{"formula": "F6INa", "sg": "R-3", "xc": "r2SCAN meta-GGA", "E_form [eV atom⁻¹]": -1.94}